Simulation summary

HSE06 gives Be₂Zn₃CdSe₂Te₄ in C2 a calculated smallest direct gap of 2.151 eV.
HSE06 gives Cd₂Sn₂AsSb₃ in C2 (uniaxial [100] strain of +1.5%) (remark: doubtful: the k-points may have missed a band edge, or a crossing of bands) a calculated smallest direct gap of 0.157 eV.